At the transition-state theory on r2SCAN+rVV10 (no better than guessing on published processes) level, the initial uptake of hydridodimethylaluminium with no inhibitor on bare TiN(100) surface relative to an amorphous Si3N4 surface with NH2 and NH densities of 4.3 and 4.3 nm⁻² (p_precursor = 10 Pa) (remark: this method missed its lab check on sticking probabilities; first steps on ideal surfaces, not a film's selectivity; one patch of a glass that a learned potential made; the slab has a lower form; this approach missed its lab check on selectivity; uptake on Si3N4 may be too high; uptake on TiN(100) may be too high) shows a log₁₀ of the uptake-rate ratio of TiN(100) to Si3N4 at 150 °C of 0.0, a log₁₀ of the uptake-rate ratio of TiN(100) to Si3N4 at 250 °C of 0.0 and a log₁₀ of the uptake-rate ratio of TiN(100) to Si3N4 at 350 °C of 0.0.